Crystal & Symmetry & Method & Computed E$_{g}$^dir [eV] \\
\hline
Cd4Se3Te & Cm & DFT (r2SCAN) & 0.835 \\
Br6 Rb1 V1 & F$\bar{4}$3m & DFT (PBEsol) & 0.222 \\